compound  symmetry  system  functional  remark  result
N dangling bond back-bonded to two Si with H added, near the interface of Si₃N₄ with the polar faces of GaN  -  3.3 Å deep in a-Si₃N₄ on Ga-face GaN (0001), interface 1  r²SCAN  one site in one model; a lower structure may be missing; a form with H as a separate proton is probably lower; not checked against measurements  binding energy Eb referenced to an isolated H atom, positive for a bound state, with the defect charge unchanged at 0 4.70 eV; binding energy of H in the p-type limit (EF at the GaN VBM, free-atom reference, positive if bound) 4.70 eV
NiGe  Pnma  MnP-type cell with c > a > b, [010] shear loading on (101), otherwise stress-free  r²SCAN  the structure may change to another form before the highest stress  true (Cauchy) shear stress when sheared by 11.4% 7.08 GPa; true (Cauchy) shear stress when sheared by 12.2% 7.12 GPa; true (Cauchy) shear stress when sheared by 14% 7.58 GPa; true (Cauchy) shear stress when sheared by 17.5% 9.01 GPa; true (Cauchy) shear stress when sheared by 19.9% 9.78 GPa; true (Cauchy) shear stress when sheared by 20.6% 9.92 GPa
diamond (Fd-3m) with B on 0.781% of the C sites (1.4×10²¹ cm⁻³)  -  periodic array of neutral dopants, at the undoped r2SCAN lattice  r²SCAN  the same calculation in HSE06 missed its lab check  effect of spin-orbit interaction on the optical effective mass m*_opt (pure host, rigid bands, equal hole count) 0.0 %
the aqueous cleavage of the Si-N bond of Si(OSiH3)(NH2)2-NHSiH3 (a cluster model of silicon oxynitride) by water (helped by NH3)  -  3 further explicit waters, etchant at 1 mol/L, associative path  ωB97M-V/SMD//B3LYP-D4  this method missed its lab check  G_rel of the 4th intermediate (adduct, 25 °C, separated reactants as reference) 43.5 kJ mol⁻¹; G(fifth intermediate, adduct) − G(separated reactants) at 25 °C 21.2 kJ mol⁻¹; ΔG(TS6, Si–N cleavage) vs. separated reactants at 25 °C 26.7 kJ mol⁻¹; Gibbs free energy of the product complex relative to the separated reactants at 25 °C -31.0 kJ mol⁻¹